Simulation summary

[r2SCAN] TiMn2Sb (Fm-3m), (110) surface, 6.4 Å film (remark: doubtful): surface energy = 1.12 J/m2
[mBEEF] K2HF (R-3m), (10-10) surface, 6.7 Å film (remark: doubtful: it includes the strain energy of another functional's geometry): surface energy = 0.49 J/m2
[r2SCAN] InCuNi2 (I-4m2), (100) facet, 5.6 Å film: surface energy = 1.68 J/m2
[SevenNet-0 (machine-learned potential)] Ni4PdSc5 (P4/mmm), (110) facet, 6.7 Å film: surface energy = 1.13 J/m2
[MS1] Sn2SrSe3 (Pmc2_1), (010) facet, 11.0 Å film (remark: doubtful: it includes the strain energy of another functional's geometry): surface energy = 0.29 J/m2
[HSE06] CrB-type YSi (Cmcm), (001) surface, 22.8 Å film (remark: doubtful: it includes the strain energy of another functional's geometry): surface energy = 1.25 J/m2
[r2SCAN] AlRh2Ti (I4/mmm), (100) facet, 6.2 Å film: surface energy = 2.36 J/m2
[MACE-MPA-0 (machine-learned potential)] Nb2TiCN2 (I4/mmm), (110) facet, 6.5 Å film: surface energy = 1.41 J/m2
[HSE06] AlRh5 (P4/mmm), (110) facet, 7.7 Å film (remark: doubtful: it includes the strain energy of another functional's geometry): surface energy = 2.44 J/m2
[PET-MAD-S 1.6 (machine-learned potential)] InAu4Pd (C2/m), (100) facet, 13.0 Å film: surface energy = 1.05 J/m2
[PBEsol] La2Co2Ge2N (C2/m), (010) surface, 9.8 Å film: surface energy = 1.57 J/m2
[PBEsol] Zn2Ni3Hf (P-3m1), (10-10) facet, 3.6 Å film: surface energy = 2.01 J/m2